DFT results

1. amorphous InGaZnO4 with 6.9 OH per nm², reaction O-AlMe(OiPr)* + H2O → O-Al(OH)(OiPr)* + CH4 (co-reactant's ligand exchange; following O-H* + AlMe2(OiPr) → O-AlMe(OiPr)* + CH4; the grafted Al is bonded to two O of the surface), 1.16 nm² cell: transition-state theory on ωB97M-V//r²SCAN+rVV10 (remark: r2SCAN+rVV10 missed its lab check on barriers; one patch of a glass that a learned potential made) base-10 logarithm of the per-site rate (s⁻¹, per free site) of barrier crossing from the gas at 1 Torr and 200 °C -3.9, base-10 logarithm of the per-site rate (s⁻¹, per free site) of barrier crossing from the gas at 1 Torr and 300 °C -2.8, base-10 logarithm of the per-site rate (s⁻¹, per free site) of barrier crossing from the gas at 1 Torr and 400 °C -2.1, log₁₀ of the first-order rate constant for reaction from the adsorbed state, in s⁻¹, at 100 °C -5.4, log₁₀ of the first-order rate constant for reaction from the adsorbed state, in s⁻¹, at 200 °C -1.7, log₁₀ of the first-order rate constant for reaction from the adsorbed state, in s⁻¹, at 300 °C 0.8
2. gas-phase dissociative electron attachment e⁻ + GaMe2Cl → GaMeCl⁻ + CH3: B2GP-PLYP-D3(BJ)//ωB97X-D3(BJ) (remark: not checked against measurements) thermodynamic energy threshold E_thr at 0 K 1.32 eV
3. a-In-Zn-O (cation ratio In:Zn = 2:1), O atom (bonded to 2 In and 2 Zn; 3.98 Å from the defect) at an O vacancy holding two H (charge +2; as one H on metal and a hydroxyl; the missing O was bonded to 4 In; nearest metals In at 2.1 Å, In at 2.2 Å, In at 2.7 Å, In at 3.1 Å and In at 3.5 Å): LAK on r²SCAN geometries (remark: such values missed their lab check; a learned potential made the glass) ¹⁷O C_Q -3.22 MHz
4. corundum (aluminum(III) oxide), chlorine substituting for oxygen paired with germanium substituting for aluminum, charge 0, atom: Al with 5 O at 1.79 to 2.01 Å and 1 Cl at 2.13 Å, 2.1 Å from the defect: r²SCAN ground-state Bader charge of Al 2.50 e, change in Al Bader charge relative to the perfect crystal -0.02 e
5. NH3 on clean Ag(111), molecularly adsorbed at 0.87 per nm²: r²SCAN+rVV10 net charge of the adsorbed species by Bader partitioning 0.09 e, work function shift upon adsorption -0.71 eV
6. copper dialuminide (CuAl2) (#140), unsupported Ø 0.8 nm nanowire with [110] axial orientation, made, longitudinal transport at 300 K, one 30-atom Al20Cu10 unit per period: RPBE on rescaled r²SCAN geometries (remark: not checked against measurements) conductance in the ballistic limit 4.55 G₀, ballistic Landauer conductance per cross-sectional area G/A 0.666 ×10¹⁵ S/m², specific ballistic conductance (G/A) divided by its bulk value 0.755, σ/σ_bulk (same constant τ) 0.285
7. H-covered Si0.75Ge0.25(001)-2×1, strained to the lattice of Si (−1.0%), reaction GeH4(g) + H* → GeH3* + H2(g) (exchange with a surface group; the molecule's Ge atom gives one of its own H atoms to the leaving group, and takes the surface's) at a surface Si atom, 2.36 nm² cell: transition-state theory on RPBE//r²SCAN+rVV10 (remark: not checked against measurements; a higher saddle may lie on the way; one random arrangement of the alloy; other bonds change too) base-10 logarithm of the per-site rate (s⁻¹, per free site) of barrier crossing from the gas at 1 Torr and 400 °C -12.3, base-10 logarithm of the per-site rate (s⁻¹, per free site) of barrier crossing from the gas at 1 Torr and 600 °C -8.4, base-10 logarithm of the per-site rate (s⁻¹, per free site) of barrier crossing from the gas at 1 Torr and 800 °C -5.8, base-10 logarithm of the per-site rate (s⁻¹, per free site) of barrier crossing from the gas at 1 Torr and 1000 °C -4.1
8. O segregated to the Σ17 (530)[001] symmetrical tilt grain boundary in body-centered cubic Mo, interstitially segregated, 3.46 solute atoms per square nanometre: LAK + Landauer transport (remark: the same calculation in r2SCAN missed its lab check on pure metals' clean boundaries; the solute changed the boundary's structure; may not be converged) additional specific resistance due to the solute 0.211 fΩ m², Sharvin-corrected specific resistance 1.15 fΩ m², average reflection probability R 57.0 %, G/A (Landauer) 0.4970 ×10¹⁵ S/m²
9. non-crystalline SiO2, one H2O molecule, single-cell bottleneck, center-to-nearest-atom distance 2.11 Å in the pristine glass, closest approach 1.79 Å between H and O: r²SCAN on r²SCAN+rVV10 geometries (remark: the same calculation in r2SCAN+rVV10 missed its lab check on average over such films; a learned potential made the glass) gas permeation barrier, taken as the maximum insertion energy along the easiest path through the glass with respect to the free gas 0.34 eV, activation energy for diffusion, from the most stable site to the top of the easiest path through the glass 0.63 eV
10. HfO2 (P42/nmc), interstitial Mo, in the growth that favours it most, with chemical potentials relative to the elements of 0 eV for Mo: r²SCAN with HSE06 band edges (remark: a lower state may be missing; not checked against measurements) formation energy at the VBM for charge state +2 -2.81 eV, formation energy at the VBM for charge state +1 1.58 eV, formation energy at the VBM for charge state 0 6.19 eV, defect formation energy with EF halfway between the VBM and CBM 3.56 eV
11. otherwise H-covered Si(001)-2×1 with rebonded SB steps, reaction Si3H8(g) → Si2H5* + SiH3* (dissociative adsorption) at the two atoms of the upper terrace's last dimer (bare Si and bare Si), 4.73 nm² cell: transition-state theory on rev-vdW-DF2//r²SCAN+rVV10 (remark: r2SCAN+rVV10 missed its lab check on barriers) base-10 logarithm of the per-site rate (s⁻¹, per free site) of barrier crossing from the gas at 1 Torr and 400 °C 0.0, base-10 logarithm of the per-site rate (s⁻¹, per free site) of barrier crossing from the gas at 1 Torr and 600 °C 0.2, base-10 logarithm of the per-site rate (s⁻¹, per free site) of barrier crossing from the gas at 1 Torr and 800 °C 0.4, base-10 logarithm of the per-site rate (s⁻¹, per free site) of barrier crossing from the gas at 1 Torr and 1000 °C 0.5, log₁₀ of the first-order rate constant for reaction from the adsorbed state, in s⁻¹, at 400 °C 8.3, log₁₀ of the first-order rate constant for reaction from the adsorbed state, in s⁻¹, at 600 °C 9.1
12. gaseous Ge(SiH3), name: (silyl)germanium: ωB97X-D3(BJ) zero-point energy 0.648 eV, lowest harmonic vibrational frequency 294 cm^-1, highest harmonic frequency 2218 cm^-1
13. scission of the Si-N bond of Si(NH2)3-NHSi(NH2)3 (a Si3N4 model cluster) by OH⁻ in aqueous solution, 1 M etchant, 3 more waters treated explicitly, associative channel: LC-ωPBE-D3(BJ)/SMD//B3LYP-D4 (remark: this method missed its lab check; ωB97M-V's Si-N barriers are far below those from measured etch rates) activation free energy at 25 °C (largest rise from the reactants or any earlier minimum) 77.6 kJ mol⁻¹, log10 of the Eyring rate constant per bond (s⁻¹) at 25 °C and 1 M etchant -0.8
14. reaction TiBr4* → TiBr3* + Br* on Si-terminated C54-TiSi2(111) precovered with 8.8 Br per nm², A = 1.36 nm²: rev-vdW-DF2 (remark: this method missed its lab check on clean surfaces' barriers; the surface itself rearranges; it may split as it lands; the layer has a lower arrangement that the search missed; the barrier may be too high, as the path starts above the reactants' lowest state; the layer rearranges into a higher form than its reference, and a lower one may exist; the search may have missed a lower arrangement of the layer; may include a further rebuilding of the surface; the layer is metastable; DFT didn't follow the whole path) activation barrier relative to the adsorbed reactant 2.68 eV
15. O vacancy occupied by two H in amorphous In-Zn oxide with In:Zn = 1:2, per-site values, averaged: HSE06 (relaxed in HSE06) + transition-state theory with r²SCAN prefactors (remark: a learned potential made the glass; not checked against measurements) log10 of the jump rate in Hz at 100 °C, lowest-barrier H hop between metal neighbours, charge state 0 5.8, log10 of the jump rate in Hz at 250 °C, lowest-barrier H hop between metal neighbours, charge state 0 8.0, log10 of the jump rate in Hz at 400 °C, lowest-barrier H hop between metal neighbours, charge state 0 9.2
16. Sc5Re2C7 (#65), after r2SCAN structural relaxation, unit cell with c < a < b: LAK ρ₀λ product along a (constant mean free path approximation) 16.1 ×10⁻¹⁶ Ω m², ρλ along the b axis at constant λ 141 ×10⁻¹⁶ Ω m², product of bulk resistivity and electron mean free path for current along c, with constant mean free path 24.7 ×10⁻¹⁶ Ω m², resistivity-mean free path product ρλ in the constant-λ approximation (from the orientationally averaged conductivity) 27.3 ×10⁻¹⁶ Ω m²
17. Ru(EtCp)(dmpd) adsorbed on Ru(0001) precovered with 5.0 O per nm², 1.59 nm² cell, dmpd: 2,4-dimethylpentadienyl: r²SCAN+rVV10//rev-vdW-DF2 (remark: the same calculation in rev-vdW-DF2 missed its lab check on clean surfaces) binding energy to the surface (negative if bound) -1.89 eV, E_ads − E_ads(clean surface), positive if weaker 0.04 eV
18. amorphous multicomponent oxide with In, Ga and Zn cations in a mole ratio of 10:1:1, O atom (neighbours Ga at 1.92 Å (which has 5 O), In at 2.12 Å (5 O), In at 2.22 Å (5 O), In at 2.43 Å (6 O)), melt-quench model no. 2, without defects, 1 eV smearing, energy calibration from the experimental ZnO peak position: LAK with a full core hole on r²SCAN geometries (remark: not checked against measurements; a learned potential made the glass) σ_peak (O K-edge absorption, 1st of 2 peaks) 0.93 Mb, X-ray absorption cross-section σ at the 2nd of 2 O K-edge peaks 0.75 Mb
19. the gas-phase dissociative electron attachment e⁻ + Co(CO)(NO)(OH2) → Co(CO)(OH2) + NO⁻: CCSD(T)//ωB97X-D3(BJ) (remark: not checked against measurements; some of this molecule's thresholds have a large triples correction; spin-contaminated) thermodynamic energy threshold E_thr at 0 K 1.68 eV
20. Y- and Ta-codoped o-HfO2 (Pca2₁), Y at 6.25% and Ta at 6.25% of the cation sublattice, biaxially strained (+2%) (001) film, one Hf28Y2Ta2O64 special quasi-random supercell, monodomain state, direction 1 the long axis and direction 3 the polar axis, with P measured from fluorite: r²SCAN (remark: not checked against measurements) elastic constant C11 179 GPa, elastic constant C22 364 GPa, elastic constant C33 357 GPa, elastic constant C23 103 GPa, elastic constant C13 43 GPa, elastic constant C12 45 GPa
21. polar Pca2₁ orthorhombic Hf0.5Zr0.5O2, (011) layer biaxially strained by -1%, one Hf16Zr16O64 quasirandom cell, no configurational averaging: r²SCAN+rVV10 effective coordination number of hafnium 6.8, mean bond length at Hf sites 2.127 angstrom, effective coordination number of zirconium 6.8, mean bond length at Zr sites 2.140 angstrom, effective coordination number of oxygen 3.4, mean bond length at O sites 2.132 angstrom
22. cobalt metal (Co) (#225), bound vacancy–hydrogen pair, ferromagnetic state, H–Co coordination number 5: RPBE (remark: rough, from a coarse k-mesh) trace of the relaxation volume tensor -2.3 Å^3
23. Se vacancy with added H near the interface of amorphous HfO2 on monolayer WSe2, d = 1.6 Å from interface 1 into ML WSe2: r²SCAN+rVV10 (remark: one site in one model; not checked against measurements) binding energy (positive if bound) relative to interstitial H 0.3 Å into the monolayer WSe2 (Fermi level at mid-gap of monolayer WSe2) -0.08 eV, binding energy (positive if bound) relative to interstitial H 0.3 Å into the monolayer WSe2 (Fermi level at the CBM of monolayer WSe2) 0.54 eV
24. amorphous SiO2 with one OH group to six Si, containing one interstitial Li atom, q = +1, cell-to-cell mean: r²SCAN (remark: not checked against measurements; the glass is a bond-switching model) migration energy barrier to a distance of 10 Å, referenced to the lowest site 0.78 eV